DFT results

- NaCaMn2O5 in Pmc21, #26: DFT-r2SCAN largest atomic magnetic moment 3.04 μB, magnetization 0.12 T, energy change from FM to the most stable non-FM ordering -27.9 meV per magnetic atom